fluorinated monoclinic HfO2(-111), with 18.3 F per nm², after adding 6.1 HF per nm², one impact of a neutral 50 eV Ar atom, normal incidence, impact parameters 1.12 Å to H (2.2 Å deep) and 0.58 Å to O (2.9 Å deep), slab at 0 K, depth measured from the topmost host atom, positive inward; r²SCAN molecular dynamics (remark: the total energy wasn't well conserved; one trajectory, not a mean); kinetic energy of the substrate at t = 26 fs: 0.02 eV; kinetic energy of the substrate at t = 30.2 fs: 0.35 eV; kinetic energy of the substrate at t = 44.6 fs: 27.42 eV; kinetic energy of the substrate at t = 51.6 fs: 23.02 eV; kinetic energy of the substrate at t = 109.9 fs: 19.32 eV; kinetic energy of the substrate at t = 220.5 fs: 17.16 eV